Calculated properties

Q: What does DFT-r2SCAN give for Cu2HgSiSeS3 (#8)?
A: The EFG tensor eigenvalue V_zz for Se is 20.0 ×10²¹ V/m² and the Se-site field-gradient asymmetry parameter is 0.94.